Calculated properties

the aqueous cleavage of the Si-N bond of SiF3-NHSiH3 (a cluster model of silicon nitride) by H3PO4, 2 further explicit waters, etchant at 1 mol/L, associative path | r²SCAN-D4/SMD//B3LYP-D4 (remark: this method missed its lab check) | Gibbs free energy of the reactant complex relative to the separated reactants at 25 °C: 24.5 kJ mol⁻¹ | relative Gibbs energy of intermediate 1 (adduct, 25 °C, separated reactants = 0): 3.6 kJ mol⁻¹ | relative Gibbs energy of TS2 (hydrogen transfer, 25 °C, separated reactants as zero): 10.7 kJ mol⁻¹ | ΔG(separated reactants → adduct Int2) at 25 °C: -12.9 kJ mol⁻¹ | Gibbs energy ΔG of the post-reactive complex relative to the reactants at infinite separation (25 °C): -49.8 kJ mol⁻¹
the aqueous cleavage of the Si-N bond of Si(CH3)(OH)2-NHSiH3 (a cluster model of SiCN) by OH⁻ with N(CH3)4⁺, 3 further explicit waters, etchant at 1 mol/L, its parts already together, associative path | r²SCAN-D4/SMD//B3LYP-D4 (remark: this method missed its lab check) | Gibbs free energy of the reactant complex relative to the separated reactants at 25 °C: -11.2 kJ mol⁻¹ | Gibbs free energy difference ΔG at 25 °C of transition state 1 (Si-O formation accompanied by H transfer) with respect to the sum of the isolated reactants: 46.3 kJ mol⁻¹ | Gibbs free energy change for forming the intermediate adduct from the separated reactants at 25 °C: 24.6 kJ mol⁻¹ | free energy of the second transition state (Si–N bond breaking and hydrogen transfer) with respect to the isolated reactants at 25 °C: 52.7 kJ mol⁻¹ | Gibbs energy ΔG of the post-reactive complex relative to the reactants at infinite separation (25 °C): -48.0 kJ mol⁻¹
splitting of the Ti–N bond of TiF3-NH2 (a molecular model of the oxidised surface of titanium nitride) on reaction with H3PO4 in water, 3 further explicit waters, etchant at 1 mol/L, a path on which the metal first binds the new group | ωB97M-V/C-PCM//B3LYP-D4 (remark: this method missed its lab check; includes the metal's uptake of water; the metal may hold too few waters) | Gibbs free energy of the reactant complex relative to the separated reactants at 25 °C: -111.7 kJ mol⁻¹ | G_rel of the 1st TS (forming Ti–O bond, 25 °C, zero at separated reactants): -70.6 kJ mol⁻¹ | relative Gibbs energy of intermediate 1 (bond intact, new group other than H2O on the metal center, 25 °C, separated reactants = 0): -89.9 kJ mol⁻¹ | relative Gibbs energy of TS2 (hydrogen transfer, 25 °C, separated reactants as zero): -71.5 kJ mol⁻¹ | Gibbs free energy change at 25 °C from the separated reactants to the second intermediate, with the bond intact and a new non-water ligand on the metal center: -125.1 kJ mol⁻¹ | G_rel of the 3rd TS (Ti–N bond scission with H transfer, T = 25 °C, zero at isolated reactants): -78.7 kJ mol⁻¹
water-mediated cleavage of the Si-O bond of Si(CH2OH)(OH)2-OSiH3 in the aqueous phase (cluster stand-in for a low-k film or silane monolayer), 3 further explicit waters, in pure water, associative path | PBE0-D3(BJ)/SMD//B3LYP-D4 (remark: this method missed its lab check) | Gibbs free energy of the reactant complex relative to the separated reactants at 25 °C: 3.2 kJ mol⁻¹ | Gibbs free energy change for forming the intermediate adduct from the separated reactants at 25 °C: 73.6 kJ mol⁻¹ | Gibbs energy ΔG of the post-reactive complex relative to the reactants at infinite separation (25 °C): 17.4 kJ mol⁻¹
aqueous reaction of water with the SiGe model cluster Ge(SiH3)(OH)2-SiH3 that breaks the Ge–Si bond, 2 further explicit waters, in pure water, direct path with no adduct | r²SCAN-D4/SMD//B3LYP-D4 (remark: this method missed its lab check) | Gibbs free energy of the reactant complex relative to the separated reactants at 25 °C: 10.2 kJ mol⁻¹ | free energy of TS1 (forming Ge-O, breaking Ge-Si) relative to isolated reactants at 25 °C: 156.2 kJ mol⁻¹ | Gibbs free energy of the intermediate (bond cleaved, new group on the central atom) relative to the separated reactants at 25 °C: 146.7 kJ mol⁻¹ | Gibbs energy ΔG of the post-reactive complex relative to the reactants at infinite separation (25 °C): -12.4 kJ mol⁻¹
Si-Si oxidation step for Si in HCl/H2O2/H2O solution (cluster model: SiH(OH)2-SiH3), 3 further explicit waters, etchant at 1 mol/L, its parts already together, multistep oxidation | r²SCAN-D4/SMD//B3LYP-D4 (remark: this method missed its lab check) | Gibbs free energy of the reactant complex relative to the separated reactants at 25 °C: 3.4 kJ mol⁻¹ | G_rel of the 1st TS (Si–O formation with 2-fold H transfer, 25 °C, separated reactants as reference): 46.8 kJ mol⁻¹ | Gibbs free energy change for forming the intermediate adduct from the separated reactants at 25 °C: 33.9 kJ mol⁻¹ | Gibbs energy at 25 °C of the second activated complex (formation of Si–O, scission of Si–Si and O–O, transfer of hydrogen) taking the separated reactants as zero: 43.5 kJ mol⁻¹ | Gibbs energy ΔG of the post-reactive complex relative to the reactants at infinite separation (25 °C): -541.4 kJ mol⁻¹
aq. H2O2 oxidation of Ga(OH)2(H2O)-PH2 (Ga-P bond, GaP cluster model), 6 further explicit waters, etchant at 1 mol/L, multistep oxidation | r²SCAN-D4/SMD//B3LYP-D4 (remark: this method missed its lab check; includes the metal's uptake of water; the metal may hold too few waters) | Gibbs free energy of the reactant complex relative to the separated reactants at 25 °C: -16.9 kJ mol⁻¹ | G_rel of the 1st TS (forming Ga–O bond, 25 °C, zero at separated reactants): 30.3 kJ mol⁻¹ | relative Gibbs energy of intermediate 1 (bond intact, new group other than H2O on the metal center, 25 °C, separated reactants = 0): -20.0 kJ mol⁻¹ | relative Gibbs energy of TS2 (hydrogen transfer, 25 °C, separated reactants as zero): 37.9 kJ mol⁻¹ | Gibbs free energy change at 25 °C from the separated reactants to the second intermediate, with the bond intact and a new non-water ligand on the metal center: -4.6 kJ mol⁻¹ | third-transition-state Gibbs energy measured from the separated reactants, for formation of the P-O bond, breaking of the Ga-P and O-O bonds and transfer of H, 25 °C: 25.6 kJ mol⁻¹
aqueous cleavage of the Si-H bond of Si(OSiH3)2(SiH3)-H (a cluster model of silicon's native oxide) by HF with H3O⁺, 3 further explicit waters, etchant at 1 mol/L, its parts already together, associative path | ωB97M-V/SMD//B3LYP-D4 (remark: this method missed its lab check) | Gibbs free energy of the reactant complex relative to the separated reactants at 25 °C: 40.0 kJ mol⁻¹ | G_rel of the 1st TS (Si–F formation with 2-fold H transfer, 25 °C, separated reactants as reference): 67.0 kJ mol⁻¹ | Gibbs free energy change for forming the intermediate adduct from the separated reactants at 25 °C: 60.6 kJ mol⁻¹ | ΔG(separated reactants → TS2) for Si–H bond cleavage with transfer of H at 25 °C: 83.4 kJ mol⁻¹ | Gibbs energy ΔG of the post-reactive complex relative to the reactants at infinite separation (25 °C): -83.5 kJ mol⁻¹
the aqueous cleavage of the Ge-O bond of Ge(GeH3)(OH)2-OGeH3 (a cluster model of germanium's native oxide) by H3PO4, 3 further explicit waters, etchant at 1 mol/L, associative path | r²SCAN-D4/SMD//B3LYP-D4 (remark: this method missed its lab check) | Gibbs free energy of the reactant complex relative to the separated reactants at 25 °C: -1.5 kJ mol⁻¹ | Gibbs free energy difference ΔG at 25 °C of transition state 1 (Ge-O formation accompanied by H transfer) with respect to the sum of the isolated reactants: 39.6 kJ mol⁻¹ | Gibbs free energy change for forming the intermediate adduct from the separated reactants at 25 °C: 26.9 kJ mol⁻¹ | Gibbs energy ΔG of the post-reactive complex relative to the reactants at infinite separation (25 °C): 11.2 kJ mol⁻¹
Si-Si bond of the SiGe cluster model Si(OH)3-Si(GeH3)3 undergoing oxidation by peroxyacetic acid in aqueous solution, 3 further explicit waters, etchant at 1 mol/L, multistep oxidation | r²SCAN-D4/SMD//B3LYP-D4 (remark: this method missed its lab check) | Gibbs free energy of the reactant complex relative to the separated reactants at 25 °C: 8.7 kJ mol⁻¹ | Gibbs free energy difference ΔG at 25 °C of transition state 1 (Si-O formation accompanied by H transfer) with respect to the sum of the isolated reactants: 62.0 kJ mol⁻¹ | relative Gibbs energy of intermediate 1 (adduct, 25 °C, separated reactants = 0): 43.5 kJ mol⁻¹ | ΔG(separated reactants → adduct Int2) at 25 °C: 35.5 kJ mol⁻¹ | free-energy level of the third transition state relative to the separated reactants, Si-O bond making with Si-Si and O-O scission and H transfer, 25 °C: 29.4 kJ mol⁻¹ | Gibbs energy ΔG of the post-reactive complex relative to the reactants at infinite separation (25 °C): -494.5 kJ mol⁻¹
OH⁻-induced splitting of AlCl2(H2O)-AsH2 (AlAs model cluster) at its Al–As bond under aqueous conditions, 3 further explicit waters, etchant at 1 mol/L, hydrolysis | ωB97M-V/SMD//B3LYP-D4 (remark: this method missed its lab check; includes the metal's uptake of water; the metal may hold too few waters) | Gibbs free energy of the reactant complex relative to the separated reactants at 25 °C: -76.5 kJ mol⁻¹ | first transition-state Gibbs energy relative to separated reactants for Al–As bond breaking at 25 °C: -40.4 kJ mol⁻¹ | relative Gibbs energy of the intermediate with respect to the separated reactants, with the bond broken and no new group other than water on the metal, at 25 °C: -64.3 kJ mol⁻¹ | Gibbs energy ΔG of the post-reactive complex relative to the reactants at infinite separation (25 °C): -152.1 kJ mol⁻¹
HF2⁻-induced splitting of SiH2(GeH3)-GeH3 (SiGe model cluster) at its Si–Ge bond under aqueous conditions, 2 further explicit waters, etchant at 1 mol/L, associative path | LC-ωPBE-D3(BJ)/SMD//B3LYP-D4 (remark: this method missed its lab check) | Gibbs free energy of the reactant complex relative to the separated reactants at 25 °C: 28.7 kJ mol⁻¹ | G_rel of the 1st TS (forming Si–F bond, 25 °C, zero at separated reactants): 68.0 kJ mol⁻¹ | relative Gibbs energy of intermediate 1 (adduct, 25 °C, separated reactants = 0): 65.1 kJ mol⁻¹ | relative Gibbs energy ΔG of INT2 (bond cleaved, incoming group bound to the central atom, 25 °C, separated reactants as zero): 100.9 kJ mol⁻¹ | ΔG‡(TS3) relative to separated reactants (Si–F formation + 2 H transfers, 25 °C): 102.0 kJ mol⁻¹ | Gibbs energy ΔG of the post-reactive complex relative to the reactants at infinite separation (25 °C): -45.2 kJ mol⁻¹
aqueous cleavage of the Ge-O bond of Ge(GeH3)(OH)2-OGeH3 (a cluster model of germanium's native oxide) by H2O2 (keeping its O-O bond), 3 further explicit waters, etchant at 1 mol/L, associative path | PBE0-D3(BJ)/SMD//B3LYP-D4 (remark: this method missed its lab check) | Gibbs free energy of the reactant complex relative to the separated reactants at 25 °C: 14.6 kJ mol⁻¹ | relative Gibbs energy of intermediate 1 (adduct, 25 °C, separated reactants = 0): 76.1 kJ mol⁻¹ | ΔG(separated reactants → adduct Int2) at 25 °C: 52.1 kJ mol⁻¹ | Gibbs energy ΔG of the post-reactive complex relative to the reactants at infinite separation (25 °C): 28.7 kJ mol⁻¹
the aqueous cleavage of the Y-O bond of YCl2(H2O)-OY(OH)2(H2O) (a cluster model of Y2O3) by water, 3 further explicit waters, in pure water, hydrolysis | PBE0-D3(BJ)/SMD//B3LYP-D4 (remark: this method missed its lab check; includes the metal's uptake of water; the metal may hold too few waters; forms with a further bridge, which can be much lower, were left out) | Gibbs free energy of the reactant complex relative to the separated reactants at 25 °C: -83.8 kJ mol⁻¹
aqueous oxidation of the Si-Si bond of Si(OH)3-SiH2BH3⁻ (a cluster model of boron-doped silicon) by HO2⁻, 3 further explicit waters, etchant at 1 mol/L, multistep oxidation | ωB97M-V/SMD//B3LYP-D4 (remark: this method missed its lab check; continuum solvation is poor at so high a charge) | Gibbs free energy of the reactant complex relative to the separated reactants at 25 °C: 6.7 kJ mol⁻¹ | G_rel of the 1st TS (forming Si–O bond, 25 °C, zero at separated reactants): 50.5 kJ mol⁻¹ | Gibbs free energy change for forming the intermediate adduct from the separated reactants at 25 °C: 26.4 kJ mol⁻¹ | Gibbs energy at 25 °C of the second activated complex (formation of Si–O, scission of Si–Si and O–O, transfer of hydrogen) taking the separated reactants as zero: 52.5 kJ mol⁻¹ | Gibbs energy ΔG of the post-reactive complex relative to the reactants at infinite separation (25 °C): -549.7 kJ mol⁻¹
F⁻-mediated scission, with NH4⁺ present, of the Ge-Ge σ bond in Ge(GeH3)2(OH)-GeH3 in water (cluster model of germanium), 3 further explicit waters, etchant at 1 mol/L, its parts already together, direct path with no adduct | PBE0-D3(BJ)/SMD//B3LYP-D4 (remark: this method missed its lab check) | Gibbs free energy of the reactant complex relative to the separated reactants at 25 °C: 19.7 kJ mol⁻¹ | Gibbs free energy of the intermediate (bond cleaved, new group on the central atom) relative to the separated reactants at 25 °C: 113.0 kJ mol⁻¹ | relative Gibbs energy of TS2 (hydrogen transfer, 25 °C, separated reactants as zero): 127.1 kJ mol⁻¹ | Gibbs energy ΔG of the post-reactive complex relative to the reactants at infinite separation (25 °C): 49.2 kJ mol⁻¹